Task: estimate the DD-PBE0 on HSE06 geometries result for a complex of Zn incorporated on the Sn sublattice and Sb incorporated on the Sn sublattice (Zn_Sn–Sb_Sn) in cassiterite (SnO₂) (charge 0, spin 1/2, about Cs symmetry, nucleus: Sn with 6 O at 2.06 to 2.08 Å, 4.8 Å from the atom with the most spin, mean of 2 alike) (remark: the isotropic part lacks core polarization).
Answer: isotropic ¹¹⁹Sn hyperfine coupling a 12.1 MHz and axial ¹¹⁹Sn hyperfine coupling b (A∥ = a + 2b) -0.79 MHz